Simulation summary

At the HSE level, the (110) surface plane of GaMgNi2 (space group P4/mmm) (thickness t = 6.2 Å) (remark: doubtful: it includes the strain energy of another functional's geometry) shows a surface energy of 1.3 J m-2.
At the BLYP+D3 level, the (100) surface of In2Se5 (space group I4/m) (3.6 Å film) (remark: doubtful: it includes the strain energy of another functional's geometry) shows a surface energy of 0.5 J m-2.
According to HSE12s, the (010) surface plane of Al2CoO8Te (space group Cmmm) (thickness t = 9.5 Å) (remark: doubtful: it includes the strain energy of another functional's geometry) has a surface energy of 0.7 J m-2.
According to GGA-PBEsol, the (001) surface of TiVSn (space group I4/mmm) (14.3 Å film) has a surface energy of 1.0 J m-2.
According to GGA-PBEsol, the (11-20) surface plane of AuGeLa (space group P-6m2) (thickness t = 8.8 Å) has a surface energy of 1.3 J m-2.
According to r2SCAN+D3(BJ)-ATM, the (110) surface plane of ordered LaIn0.5Ga0.5 (space group Fm-3m) (thickness t = 10.8 Å) has a surface energy of 1.0 J m-2.
According to GGA-PBEsol, the (10-10) surface plane of Br3CsIn (space group R-3) (thickness t = 7.0 Å) has a surface energy of 0.1 J m-2.
At the MACE-MPA-0 (machine-learned potential) level, the (110) surface plane of AuLa2Rh2 (space group Cmmm) (thickness t = 7.6 Å) shows a surface energy of 1.0 J m-2.
According to GGA-PBEsol, the (100) surface of Co2PtNi3Al6 (space group P2/m) (18.3 Å film) has a surface energy of 1.9 J m-2.
According to vdW-DF3-opt1, the (010) surface plane of MgPt2Sn3Sr2 (space group Cm) (thickness t = 8.8 Å) (remark: doubtful: it includes the strain energy of another functional's geometry) has a surface energy of 1.0 J m-2.
According to MACE-MPA-0 (machine-learned potential), the (100) surface of Ni2AuIn (space group I-4m2) (7.6 Å film) has a surface energy of 1.4 J m-2.
Experiment gives O2Si (phase not stated) a mean surface energy of 0.307 J/m² (silica). According to HSEsol, the (110) surface plane of stishovite (O2Si) (space group P42/mnm) (thickness t = 8.9 Å) (remark: doubtful: it includes the strain energy of another functional's geometry) has a surface energy of 1.6 J m-2.
According to r²SCAN, the (100) surface plane of Ge3Nb4Ta (space group I4/mcm) (thickness t = 10.1 Å) has a surface energy of 2.5 J m-2.
At the GGA-PBEsol level, the (100) surface plane of Ag2BaHfSe4 (space group I222) (thickness t = 10.0 Å) shows a surface energy of 0.4 J m-2.
At the BEEF-vdW level, the (110) surface of Rh3Cu7 (space group C2/m) (14.1 Å film) (remark: doubtful: it includes the strain energy of another functional's geometry) shows a surface energy of 1.7 J m-2.
According to r²SCAN, the (101) surface plane of Co4Pt3 (space group I4/mmm) (thickness t = 7.9 Å) has a surface energy of 2.2 J m-2.
At the PBEsol+D3(BJ) level, the (010) surface of Cs2Se (space group Fdd2) (9.6 Å film) (remark: doubtful: it includes the strain energy of another functional's geometry) shows a surface energy of 0.2 J m-2.
According to LDA, the (11-20) surface plane of Al2InP2Sb (space group P3m1) (thickness t = 8.1 Å) (remark: doubtful: it includes the strain energy of another functional's geometry) has a surface energy of 0.6 J m-2.
According to r2SCAN+SOC, the (110) surface plane of Rh8Ti (space group I4/mmm) (thickness t = 11.4 Å) (remark: doubtful: it includes the strain energy of another functional's geometry) has a surface energy of 2.4 J m-2.
At the GGA-PBEsol level, the (110) surface plane of Ge3HfPd3Sc2 (space group Amm2) (thickness t = 3.7 Å) shows a surface energy of 1.9 J m-2.
At the GGA-PBEsol level, the (11-20) surface plane of AuPSr (space group P63/mmc) (thickness t = 6.5 Å) shows a surface energy of 1.0 J m-2.
At the SevenNet-l3i5 (machine-learned potential) level, the (100) surface plane of Al2Ga2Mn3 (space group C2/m) (thickness t = 4.0 Å) shows a surface energy of 1.3 J m-2.
At the r²SCAN level, the (11-20) surface plane of CdCl6Sn (space group R-3) (thickness t = 9.4 Å) shows a surface energy of 0.3 J m-2.
At the LDA level, the (110) surface plane of ordered InSe0.5S0.5 (space group Pmn21) (thickness t = 11.4 Å) (remark: doubtful: it includes the strain energy of another functional's geometry) shows a surface energy of 0.9 J m-2.
At the r²SCAN level, the (110) surface plane of Fe3TaV2 (space group P4/mmm) (thickness t = 9.9 Å) shows a surface energy of 2.9 J m-2.
According to HSE, the (110) surface plane of RuTa4W (space group P4/mmm) (thickness t = 9.0 Å) (remark: doubtful: it includes the strain energy of another functional's geometry) has a surface energy of 3.0 J m-2.
At the HSEsol level, the (11-20) surface of TaWC2 (space group P-6m2) (4.4 Å film) (remark: doubtful: it includes the strain energy of another functional's geometry) shows a surface energy of 3.7 J m-2.
According to r²SCAN, the (001) surface plane of Ge2LaRh (space group Cmcm) (thickness t = 4.3 Å) has a surface energy of 1.2 J m-2.
According to HSE, the (10-11) surface plane of Bi2CaZn2 (space group P-3m1) (thickness t = 7.0 Å) (remark: doubtful: it includes the strain energy of another functional's geometry) has a surface energy of 0.2 J m-2.
According to GGA-PBEsol, the (100) surface of Ag2SbS3 (space group Imm2) (9.2 Å film) (remark: doubtful: the cells may differ in a second way, such as a distortion that only some of them made, so their differences needn't come from the stated change) has a surface energy of 0.2 J m-2.
According to HSE, the (010) surface plane of SeSr6Te5 (space group C2/m) (thickness t = 20.8 Å) has a surface energy of 0.6 J m-2.
At the r²SCAN level, the (11-20) surface plane of C2N2NbZr3 (space group P-6m2) (thickness t = 7.9 Å) shows a surface energy of 3.0 J m-2.